Relaxed structures from a DFT study of these cases:
- bulk polar (Pca21) Hf0.5Zr0.5O2; ordered alloy, stress-free
- bulk hcp Ru; stress-free
- a shorted capacitor of polar (Pca21) Hf0.5Zr0.5O2 (111) between Ru(0001) electrodes; 6 cation planes thick, ordered alloy, hcp Ru strained to fit the film, abrupt single-domain model

They can include metastable forms, forms that only their symmetry keeps from distorting, and reference structures, such as a clean host or a free molecule. Many lattices were held, and may come from another functional. Learned potentials proposed many of the starting structures, and made any amorphous part.

A periodic stack of film and electrode (10 Hf, 4 Mg, 44 O, 42 Ru and 10 Zr atoms), relaxed in r2SCAN+rVV10 with its third lattice vector free:
110
Lattice="-3.4862 6.227 0 -7.2698 0 0 -0.1208 -2.8169 30.3837" pbc="T T T"
Hf -8.936 3.222 0.143
O -3.505 1.996 0.474
O -6.921 2.936 0.946
O -9.021 5.385 0.909
O -0.629 0.396 1.693
O -4.58 3.762 1.91
O -3.311 0.001 2.057
O -9.119 3.202 2.243
Hf -3.545 2.046 2.734
O -5.461 1.17 2.763
Zr -7.268 2.099 2.871
Zr -8.661 5.278 2.979
Hf -5.154 5.345 3.064
O -6.928 4.113 3.485
O -1.745 1.213 3.79
O -3.21 5.103 3.865
O -4.088 2.537 4.622
O -4.579 -0.381 4.948
O -6.818 2.127 5.056
O -5.339 5.328 5.195
O -8.952 3.299 5.679
Hf -7.002 4.149 5.723
Zr -3.492 4.22 5.834
Zr -1.395 1.167 5.891
Hf -5.152 1.257 6.012
O -6.939 0.008 6.424
O -3.203 1.01 6.811
O -5.208 3.339 6.756
O -7.547 4.626 7.606
O -8.096 1.72 7.893
O -3.028 4.254 8.016
O -5.346 1.225 8.132
Hf -7.014 0.056 8.67
O -5.164 5.417 8.661
Zr -3.472 0.138 8.767
Zr -4.9 3.3 8.888
Hf -8.635 3.35 8.956
O -3.193 2.142 9.389
O -5.203 -0.759 9.668
O -6.696 3.09 9.8
O -7.46 0.507 10.578
O -3.068 0.156 10.94
O -4.377 3.801 10.932
O -8.864 3.336 11.056
Zr -4.965 -0.824 11.691
Hf -3.223 2.171 11.695
Zr -7.034 2.252 11.833
Hf -1.398 -0.738 11.973
O -5.148 1.279 11.99
O -6.832 4.338 12.387
O -1.466 1.324 12.568
O -6.64 -0.942 12.723
O -3.521 2.602 13.641
O -1.558 -0.861 14.022
O -6.772 2.265 13.988
Mg -4.987 1.43 14.265
Mg -6.721 4.335 14.414
Mg -3.326 4.382 14.43
Mg -8.421 1.154 14.492
O -4.554 -0.43 14.796
Ru -4.402 -0.193 16.889
Ru -6.465 1.638 17.022
Ru -3.76 2.549 17.007
Ru -8.481 3.364 17.034
Ru -7.039 -1.042 17.076
Ru -1.735 0.735 17.091
Ru -5.759 4.265 17.06
Ru -3.898 -1.638 19.034
Ru -5.91 0.135 19.042
Ru -1.284 -0.769 19.114
Ru -3.343 0.999 19.051
Ru -7.972 1.906 19.059
Ru -5.348 2.795 19.058
Ru -10.009 3.68 19.08
Ru -2.363 -1.951 21.174
Ru -6.984 -1.045 21.173
Ru -4.379 -0.167 21.164
Ru -1.781 0.734 21.17
Ru -6.409 1.611 21.165
Ru -3.804 2.492 21.167
Ru -8.441 3.399 21.171
Ru -3.887 -1.654 23.294
Ru -1.293 -0.764 23.301
Ru -5.935 0.125 23.292
Ru -3.315 1.024 23.314
Ru -7.972 1.892 23.302
Ru -5.341 2.797 23.318
Ru -10.012 3.671 23.299
Ru -2.355 -1.957 25.438
Ru -7.011 -1.056 25.383
Ru -4.383 -0.165 25.385
Ru -9.057 0.707 25.432
Ru -6.394 1.603 25.411
Ru -8.437 3.395 25.381
Ru -3.801 2.507 25.464
Ru -6.419 -2.456 27.426
Ru -3.891 -1.683 27.406
Ru -1.279 -0.827 27.446
Ru -5.908 0.12 27.379
Ru -7.946 1.871 27.385
Ru -3.365 1.004 27.497
Ru -5.418 2.759 27.529
O -7.922 1.627 29.352
O -5.752 -1.757 29.541
O -1.186 -1.202 29.496
O -3.396 1.362 29.606
O -5.57 2.515 29.902
Hf -3.64 3.366 30.228
Zr -5.3 0.358 30.264
Zr -7.45 3.382 30.303

A periodic stack of film and electrode (10 Hf, 4 Mg, 44 O, 42 Ru and 10 Zr atoms), relaxed in r2SCAN+rVV10 with its third lattice vector free:
110
Lattice="-3.4862 6.227 0 -7.2698 0 0 1.543 3.2543 30.3167" pbc="T T T"
Mg -3.584 0.114 0.226
Mg -6.815 0.486 0.221
Mg -5.224 3.234 0.245
Mg -8.943 3.325 0.287
O -7.043 2.521 0.638
O -8.829 5.379 0.67
O -0.646 0.28 1.766
O -4.654 3.671 2.035
O -1.904 3.212 2.243
O -6.796 6.347 2.168
O -5.513 1.176 2.696
Zr -7.367 2.075 2.79
Hf -3.569 2.094 2.832
Zr -8.704 5.293 2.841
Hf -5.158 5.351 3.065
O -7.008 4.114 3.416
O -1.729 1.245 3.851
O -3.205 5.042 3.9
O -4.091 2.476 4.694
O -8.122 5.827 4.934
O -6.829 2.13 5.057
O -5.37 5.316 5.199
Hf -7.053 4.15 5.67
O -1.714 3.274 5.757
Zr -3.51 4.222 5.821
Zr -1.417 1.166 5.91
Hf -5.19 1.224 6.013
O -3.19 6.227 6.467
O -3.232 0.973 6.844
O -5.229 3.333 6.762
O -7.577 4.613 7.608
O -0.835 1.715 7.94
O -3.052 4.237 8.033
O -5.372 1.209 8.156
O -5.191 5.405 8.65
Hf -3.251 6.255 8.673
Zr -4.906 3.283 8.842
Zr -6.998 6.321 8.758
Hf -1.383 3.366 8.954
O -3.186 2.112 9.411
O -8.72 5.454 9.728
O -6.706 3.114 9.812
O -3.818 6.74 10.584
O -4.291 3.881 10.833
O -6.532 6.322 10.979
O -1.57 3.341 11.115
O -5.19 1.283 11.604
Hf -3.25 2.149 11.582
Zr -7.012 2.199 11.706
Zr -8.372 5.392 11.815
Hf -4.855 5.466 11.943
O -6.62 4.218 12.406
O -4.987 7.579 12.689
O -2.906 5.307 12.796
O -3.909 2.777 13.392
O -7.686 5.999 13.799
O -6.592 2.188 13.888
O -5.035 5.498 14.149
O -1.362 3.508 14.508
Hf -6.725 4.253 14.55
Zr -3.244 4.275 14.691
Zr -4.559 7.52 14.758
Hf -8.371 7.591 14.787
O -2.759 6.362 15.389
O -5.04 3.389 15.522
O -6.454 7.854 15.492
Ru -2.137 6.624 17.448
Ru -5.244 3.201 17.547
Ru -7.299 4.897 17.542
Ru -6.613 7.582 17.515
Ru -0.588 2.303 17.558
Ru -2.565 4.038 17.602
Ru -4.651 5.803 17.573
Ru -8.251 7.861 19.525
Ru -2.127 2.518 19.601
Ru -6.798 3.438 19.606
Ru -4.158 4.312 19.599
Ru -1.544 5.214 19.593
Ru -6.211 6.082 19.576
Ru -3.585 6.991 19.58
Ru -5.232 3.12 21.683
Ru -2.61 4.021 21.694
Ru -7.271 4.916 21.695
Ru -4.659 5.804 21.685
Ru -2.028 6.698 21.679
Ru -6.704 7.578 21.68
Ru -4.064 8.47 21.69
Ru 0.487 3.436 23.82
Ru -4.166 4.298 23.824
Ru -1.552 5.199 23.828
Ru -6.222 6.079 23.818
Ru -3.573 6.964 23.813
Ru -8.24 7.858 23.823
Ru -5.638 8.764 23.818
Ru -4.064 8.475 25.84
Ru -5.245 3.149 25.948
Ru -2.608 4.029 25.95
Ru -4.645 5.791 25.903
Ru -6.696 7.566 25.933
Ru -0.007 4.901 25.994
Ru -2.02 6.682 25.951
Ru -4.189 4.302 27.931
Ru -3.616 7.032 27.897
Ru -5.584 8.709 27.918
Ru 0.462 3.371 28.014
Ru -6.178 6.058 27.976
Ru -8.2 7.894 27.955
Ru -1.601 5.25 28.087
O -4.164 8.36 29.524
O -1.885 5.373 30.271
